r2SCAN meta-GGA run on TiN (space group Fm-3m, no. 225), (100) cleavage through a layer of substitutional C on N sites, 2.79 C per nm² or 1 per 4 primitive cells of the plane, neutral cell, cut between atomic planes 2.12 Å apart, with Ti and N outermost on both sides (remark: not checked against measurements) finished: change in the rigid work of separation per C atom (from the pure crystal's) = 0.26 eV, peak traction (in rigid separation) = 32.6 GPa, relative change in the peak traction (from the pure crystal's) = 1.6 %